{"formula": "Hf-site In near the a-HfO₂/a-InGa₃Zn₂O₈ interface", "case": "1.8 Å into the amorphous HfO2 from interface 1, at a site bonded to 6 O", "xc": "HSE06", "remark": "one site in one model; shallow levels aren't counted", "q(EF = E_VBM), a-InGa₃Zn₂O₈ [e]": 1, "most stable charge state when EF lies at the CBM of a-InGa₃Zn₂O₈ [e]": -1}